Simulation summary

According to ωB97X-D3(BJ), gaseous InMe(NMe2) (name: (dimethylamido)(methyl)indium) has an In(center)–C(ligand) distance of 2.185 Å, a distance between In and N of 2.040 Å and a bond angle ∠(C–In–N) of 114 deg.

According to harmonic transition-state theory on optB88-vdW//rev-vdW-DF2, the reaction Ir(EtCp)(CO)* → Ir(CO)* + (EtCp)* on Ir(111) (remark: the same calculation in rev-vdW-DF2 missed its lab check on barriers) has a log10(kf/s⁻¹) at 200 °C of 4.8, a log10(kf/s⁻¹) at 300 °C of 6.1, a log10(kf/s⁻¹) at 400 °C of 7.0 and a log₁₀(k_−1/s⁻¹), reverse step, per site with θ = 1 for each reacting adsorbate, T = 300 °C of 9.2.

According to BEEF-vdW + harmonic transition-state theory on rescaled rev-vdW-DF2 geometries and vibrations, outward diffusion of O at the Al-terminated RuAl(100) surface (1.4 O atoms/nm², from its most stable site up to 2.15 Å deep to that on the surface) (remark: not checked against measurements) has a log₁₀ k (T = 200 °C, k in s⁻¹) of 10.5, a log₁₀ k (T = 300 °C, k in s⁻¹) of 11.0 and a log₁₀ k (T = 400 °C, k in s⁻¹) of 11.3.

According to HSE06, interstitial calcium in beta-Si3N4 (ground-state configuration along the migration path) (remark: not checked against measurements) has a relaxation volume (charge state +2, electron reservoir at the VBM) of 4.6 Å3 and a V_rel (q = +2, EF = CBM) of 9.0 Å3.

At the scalar-relativistic PBE0 level, the yttrium–tellurium neutral-atom pair in isolation (lowest-energy electronic solution found, vs. two non-interacting atoms) (remark: not checked against measurements) shows an interaction potential at an internuclear distance of 0.8 Å of 606.7 eV, an interaction potential at an internuclear distance of 0.9 Å of 381.7 eV, an interaction potential at an internuclear distance of 1 Å of 251.1 eV, an interaction potential at an internuclear distance of 1.1 Å of 170.2 eV, an interaction potential at an internuclear distance of 1.2 Å of 116.6 eV and an interaction potential at an internuclear distance of 1.3 Å of 79.90 eV.

At the RPBE on r2SCAN geometries level, slip by 1/3[-12-10] on (10-10) in Re in P63/mmc (ε∥ = −2% (biaxial, in-plane, tension positive)) (remark: not checked against measurements) shows an unstable stacking fault energy γ_usf with relaxation only normal to the slip plane of 710 mJ/m².

According to r2SCAN-D4//PBE0-D3(BJ), the gas-phase reaction InBr3(PH3) → InBr3 + PH3 (remark: this method missed its lab check) has a bond dissociation energy at 298 K (as an enthalpy) of 62.5 kJ/mol.

According to r2SCAN, an O atom (bonded to 1 Ga and 2 Zn; 3.49 Å from the defect) at an O vacancy (charge 0; the missing O was bonded to 1 In, 1 Ga and 2 Zn; nearest metals In at 1.6 Å, Zn at 1.8 Å, Ga at 2.3 Å, Zn at 2.8 Å and Ga at 3.4 Å) in melt-quenched amorphous InGaZnO4 (quench rate 270 K/ps) (remark: such values missed their lab check; a learned potential made the glass) has a NQCC C_Q for ¹⁷O of 4.16 MHz and an asymmetry parameter η of the electric field gradient tensor of 0.68.